[BEEF-vdW] La5Ag4Cu [P4/mmm]: DOS near EF (about ±0.2 eV) = 1.153 states/eV per atom
[HISS] RuCuAl4, (100)-oriented film, thickness t ≈ 12 Å (remark: doubtful): DOS near EF (about ±0.2 eV) = 0.296 states/eV per atom
[r²SCAN+SOC] Ti5Rh4Pt [P4/mmm, #123], (110) facet, film 4.1 angstroms in thickness: DOS near EF (about ±0.2 eV) = 0.990 states/eV per atom
[DFT-r2SCAN] Rh2AgSn4 [R-3m, #166], (10-11) facet, film 7.3 angstroms in thickness: DOS near EF (about ±0.2 eV) = 0.491 states/eV per atom
[HISS] SrMg2InSn [I4mm, #107], (100) facet, film 9.3 angstroms in thickness (remark: doubtful): DOS near EF (about ±0.2 eV) = 0.292 states/eV per atom
[DFT-PBEsol] Zr2Se [P63/mmc, #194], (11-20) facet, film 6.9 angstroms in thickness: DOS near EF (about ±0.2 eV) = 0.890 states/eV per atom
[DFT-PBEsol] Co2Pd2Ni [R3m], (11-20) surface, 3.9 Å film: DOS near EF (about ±0.2 eV) = 1.291 states/eV per atom, spin polarization near EF = -69.60 %, largest atomic spin magnetic moment = 2.035 μ_B
[DFT-PBEsol] Ca3Mg4 [P63/m, #176], (0001) facet, film 10.9 angstroms in thickness (remark: doubtful): DOS near EF (about ±0.2 eV) = 0.923 states/eV per atom
[optB88-vdW] Fe4Pd5 [I4/mmm], (110) surface, 11.3 Å film: DOS near EF (about ±0.2 eV) = 0.956 states/eV per atom, spin polarization near EF = -71.23 %, largest atomic spin magnetic moment = 3.137 μ_B
[HISS] La3Bi7 [Cmmm, #65], (010) facet, film 13.1 angstroms in thickness: DOS near EF (about ±0.2 eV) = 0.446 states/eV per atom
[HISS] HfN [P63/mmc, #194]: DOS near EF (about ±0.2 eV) = 0.213 states/eV per atom
[DFT-r2SCAN] SrLaIr2Ge4 [Amm2]: DOS near EF (about ±0.2 eV) = 0.450 states/eV per atom
[DFT-HSE06] Ta8Ru [I4/mmm, #139], (100) facet, film 9.7 angstroms in thickness: DOS near EF (about ±0.2 eV) = 0.604 states/eV per atom
[DFT-r2SCAN] Pt2ZnGe2 [P-3m1, #164], (11-20) facet, film 8.6 angstroms in thickness: DOS near EF (about ±0.2 eV) = 0.271 states/eV per atom
[DFT-PBEsol] Mn2Ni4Zn3 [C2/m, #12], (100) facet, film 11.2 angstroms in thickness: DOS near EF (about ±0.2 eV) = 0.548 states/eV per atom, spin polarization near EF = -5.19 %, largest atomic spin magnetic moment = 3.742 μ_B
[r²SCAN+SOC] Ti2Ta2Zn [Fmmm, #69], (100) facet, film 3.5 angstroms in thickness (remark: doubtful): DOS near EF (about ±0.2 eV) = 1.299 states/eV per atom